DFT results

When SrAl2HfO6 [R32, no. 155] (pressurized to 8 GPa) is calculated with r²SCAN, the change in volume is -3.729 %.
When TaMoC2 [P-6m2, no. 187] (at the lattice parameters of TaNbC2) is calculated with PBEsol, the mean distance to the nearest neighbour is 2.124 Å and the mean distance from the Mo site to its 5 nearest neighbours is 2.152 Å.
When SnGeSeTe [Pmm2, no. 25] ((001) plane strained biaxially by +0.75%) is calculated with PET-MAD-S 1.6 (machine-learned potential), the volume is 29 Å³ per atom.
When La2GeSiO7 [Cm, no. 8] (at the lattice parameters of In2GeSiO7) is calculated with r²SCAN, the calculated band gap is 4.9 eV.
When Ba2SnTiO6 [P4/mmm, no. 123] (under +1.5% shear between [100] and [001]) is calculated with PBE, the mean electron mass is 0.38 electron masses.
We ran rev-vdW-DF2 on H2SeO4 [P212121, no. 19] and found that its mean electron mass is 0.64 electron masses.
When MgCd2Se3 [P21] (+1% uniaxial strain along [010], other dimensions held) is calculated with r²SCAN, the mean distance to the nearest neighbour is 2.611 Å, the shortest distance from Cd to its first shell of neighbours is 2.660 Å and the longest distance from Cd to its first shell of neighbours is 2.670 Å.
We ran HSE06 on HfZr2TiO8 [Pm, no. 6] (+1% axial strain in the [001] direction) and found that its calculated smallest direct gap is 5.230 eV.
We ran PBEsol on CdZnSe2 [P63mc] and found that its volume is 25 Å³ per atom.
When NbReS3Te [P3m1, no. 156] is calculated with PBE+D3(BJ), the volume is 20 Å³ per atom.
We ran AM05 on ZrSnTe [P4/nmm, no. 129] and found that its density of states within about 0.2 eV of the Fermi level is 0.259 states/eV per atom.
When LiAgSiO3 [Pmm2, no. 25] is calculated with PBE, the energy of formation is -1.8 eV per atom.
We ran GFN1-xTB (tight binding) on Al4PAs3 [Amm2, no. 38] (under +1.8% shear between [001] and [010]) and found that its lowest optical phonon at the zone centre (negative if imaginary) is 47.15 cm⁻¹.
When CuPt-ordered InGaSb2 ((11-20) plane strained biaxially by -1%) is calculated with PET-OMat-S (machine-learned potential), the energy relative to the unstrained cell is 1.596 meV/atom and the mean in-plane stress, positive in tension is -0.791 GPa.
We ran PBEsol on Fe2O3 [R-3c, no. 167] ((0001) plane strained biaxially by -1.5%) and found that its density of states within about 0.2 eV of the Fermi level is 0.782 states/eV per atom, its spin polarisation near the Fermi level is -98.32 %, its largest spin moment on one atom is 0.937 μB and its mean in-plane stress, positive in tension is -5.014 GPa. In the lab, unstrained Fe2O3 (α, corundum, R-3c) shows an ordered moment of 5 μB (for Fe, approximate, neutron diffraction).
We ran HSE06@PBE on InGa3Te2Se2 [P3m1] (-1% biaxial strain in the (0001) plane) and found that its calculated smallest direct gap is 1.055 eV.
We ran r²SCAN on CsTaS3 [P63mc, no. 186] ((0001) plane strained biaxially by +1%) and found that its energy relative to the unstrained cell is 0.524 meV/atom and its mean in-plane stress, positive in tension is 0.378 GPa.
We ran PBE on Pb2Hg3Zn3S8 [P3m1, no. 156] and found that its energy of formation is -0.4 eV per atom.
We ran PBE on ScGaAl2N4 [Pm, no. 6] and found that its energy of formation is -1.2 eV per atom.
When FeSiO3 [C2/c, no. 15] (FM spin arrangement) is calculated with PBEsol, the energy of formation is -2.1 eV per atom. When FeSiO3 (phase not stated) is measured, the formation enthalpy is -276 kcal/mol (298 K).
When Ga5AlP4As2 [Cm] (-4.5% biaxial strain in the (100) plane) is calculated with HSE06@PBE, the calculated band gap is 1.6 eV.
We ran PBE+D3 on CuO [P42/mmc, no. 131] ((001) plane strained biaxially by +0.8%) and found that its density of states within about 0.2 eV of the Fermi level is 0.548 states/eV per atom and its mean Fermi velocity is 3.019 10⁵ m/s.
We ran r²SCAN+rVV10 on La2PbTiO6 [R-3, no. 148] and found that its lowest optical phonon at the zone centre (negative if imaginary) is 60.10 cm⁻¹.
We ran PBE+U on Sr2FeVO6 [P4/mmm, no. 123] (pressurized to 16 GPa) and found that its density of states within about 0.2 eV of the Fermi level is 0.141 states/eV per atom, its spin polarisation near the Fermi level is 99.50 % and its largest spin moment on one atom is 3.896 μB.